First-principles data

## CdIn2S4 (R3m)
PET-OMAD-S+D3(BJ) (machine-learned potential) results
E_form: -0.61 eV per atom

## Fe2CoPt2Ni (P4mm)
PBEsol results
E_form: -0.08 eV per atom

## Zr8C4S (P-4m2, tetragonal)
SCAN results
remark: doubtful: it includes the strain energy of another functional's geometry
E_form: -0.87 eV per atom

## Ti6Y2N (P-3m1)
r²SCAN+SOC results
E_form: -0.31 eV per atom

## V3Nb (P4/nmm, tetragonal)
SevenNet-l3i5 (machine-learned potential) results
E_form: 0.04 eV per atom

## SnNi2Rh (P4/mmm, tetragonal)
PET-OMat-S (machine-learned potential) results
E_form: -0.21 eV per atom

## Fe2PtPdNi2 (P4/mmm)
PBEsol results
E_form: -0.03 eV per atom

## Ge3Si4C5 (P3m1, trigonal)
HSE06 results
remark: doubtful: it includes the strain energy of another functional's geometry
E_form: 0.69 eV per atom

## Ag3ZrSe4 (Pc)
vdW-DF3-opt1 results
remark: doubtful: it includes the strain energy of another functional's geometry
E_form: -0.36 eV per atom

## Pb3BeS4 (P4/mmm)
r²SCAN results
E_form: -0.50 eV per atom

## W2TiCr2N5 (P3m1, trigonal), P3m1-ordered, unlike-pair fraction 5%
PET-OMat-S (machine-learned potential) results
E_form: -0.68 eV per atom

## AgCsSe (Cmcm, orthorhombic)
PET-MAD-S 1.6+D3(BJ) (machine-learned potential) results
E_form: -0.79 eV per atom